Ba4 P2 Pt1 in I-42d, temperature: 600, bands: hse06, carriers: electrons, doping: 19 / perturbation theory (r2SCAN) / electronic permittivity, as AMSET was given it 10.5
Ag1 Ga1 S1 Te1 in Pna21, temperature: 900, bands: hse06, carriers: electrons, doping: 19 / perturbation theory (r2SCAN) / electronic permittivity, as AMSET was given it 8.0
As2 Hg1 in P43212 / perturbation theory (r2SCAN) / electronic permittivity, as AMSET was given it 14.4
GeSb2Te in R3m, temperature: 600, bands: hse06, carriers: electrons, doping: 19 / perturbation theory (r2SCAN) / electronic permittivity, as AMSET was given it 22.9
Bi4 Co1 Rh3 Te4 in R3, temperature: 600, bands: hse06, carriers: holes, doping: 19 / perturbation theory (r2SCAN) / electronic permittivity, as AMSET was given it 33.9
ordered CuGaTe1.5Se0.5 in C2 / perturbation theory (r2SCAN) / electronic permittivity, as AMSET was given it 11.2
zinc diarsenide in P41212, temperature: 600, bands: hse06, carriers: electrons, doping: 19 / perturbation theory (r2SCAN) / electronic permittivity, as AMSET was given it 10.7
Ba1 Cu2 Te4 Ti1 in P3121, temperature: 600, bands: hse06, carriers: electrons, doping: 19 / perturbation theory (r2SCAN) / electronic permittivity, as AMSET was given it 11.3
antimony telluride in Pnma, temperature: 600, bands: hse06, carriers: electrons, doping: 19 / perturbation theory (r2SCAN) / electronic permittivity, as AMSET was given it 24.9
Pd3SnO8 in P21/c, temperature: 900, bands: hse06, carriers: electrons, doping: 19 / perturbation theory (r2SCAN) / electronic permittivity, as AMSET was given it 13.7
Ag2 Mg1 Si1 Te4 in I-4, temperature: 900, bands: hse06, carriers: electrons, doping: 19 / perturbation theory (r2SCAN) / electronic permittivity, as AMSET was given it 7.9
Cu2 O2 Pb1 in C2/c, temperature: 600, bands: hse06, carriers: electrons, doping: 19 / perturbation theory (r2SCAN+U) / electronic permittivity, as AMSET was given it 7.0